Compound  Symmetry  System  Functional  Remark  Result
In₅P₃As₂  Cm  -1.2% uniaxial strain along [010]  DFT-r2SCAN  -  maximum distance from As to its first-shell neighbors 2.639 angstrom; average transverse strain 0.323 %
Ga₃Al₂AsSb₄  Cm  -3% biaxial strain in the (001) plane  DFT-PBEsol  -  maximum distance from As to its first-shell neighbors 2.486 angstrom; strain along the (001) plane normal 2.429 %
Al4P3As  Cm  -1.2% uniaxial strain along [010]  DFT-r2SCAN  -  maximum distance from As to its first-shell neighbors 2.445 angstrom; average transverse strain 0.293 %
NaScMn₄As₄  C2/m  +2% biaxial strain in the (010) plane  DFT-PBEsol  -  maximum distance from As to its first-shell neighbors 3.018 angstrom; strain along the (010) plane normal -2.361 %
AsI₃  R3̄  at 1.5 GPa  r²SCAN+D3(BJ)  doubtful  maximum distance from As to its first-shell neighbors 2.930 angstrom; volume strain ε_V -10.59 %
Ga4P3As  Amm2  at 1.5 GPa  DFT-PBE  -  maximum distance from As to its first-shell neighbors 2.439 angstrom; volume strain ε_V -1.956 %
In₂GaPAs₂  Cm  +0.5% uniaxial strain along [001]  DFT-PBEsol  -  maximum distance from As to its first-shell neighbors 2.655 angstrom; average transverse strain -0.134 %
NiAs2  C2/c  +2% uniaxial strain along [001]  DFT-PBEsol  -  maximum distance from As to its first-shell neighbors 2.488 angstrom; average transverse strain -0.551 %
Ga₃AlAs₃Sb  Cm  -0.8% uniaxial strain along [001]  DFT-r2SCAN  -  maximum distance from As to its first-shell neighbors 2.490 angstrom; average transverse strain 0.182 %
Ga2AlAs3  Imm2  +1.6% uniaxial strain along [010]  DFT-PBEsol  -  maximum distance from As to its first-shell neighbors 2.480 angstrom; average transverse strain -0.406 %
Ga3Al4P2As5  Cm  -1% biaxial strain in the (010) plane  DFT-PBEsol  -  maximum distance from As to its first-shell neighbors 2.444 angstrom; strain along the (010) plane normal 0.630 %
ScTaIn2As2  F222  +0.75% biaxial strain in the (001) plane  DFT-PBEsol  -  maximum distance from As to its first-shell neighbors 3.093 angstrom; strain along the (001) plane normal -0.384 %